{"formula": "amorphous Zr58Hf42 oxynitride with 30% N", "xc": "r2SCAN+rVV10", "remark": "a learned potential made the glass", "harmonic phonon specific heat at 500 K [kJ/(kg K)]": 0.395, "harmonic phonon specific heat at 600 K [kJ/(kg K)]": 0.408}
{"formula": "amorphous Si86Zr14 oxynitride with 66% N", "xc": "r2SCAN with HSE06's shift", "remark": "a learned potential made the glass", "theoretical Eg (Tauc) [eV]": 3.670, "index of refraction at 633 nm": 1.987}